{"compound": "SrHfAu8Sb4 (strontium hafnium gold antimonide)", "space_group": "C2/m", "method": "PBE", "mean distance from the Sr site to its 16 nearest neighbours [Å]": 3.579}